Simulation summary

formula; space group; theory; remark; total energy with respect to the P2/c structure [meV per atom]
HfTiTe4; Imma; HSE06+D3(BJ); doubtful: it includes the strain energy of another functional's geometry; 35.68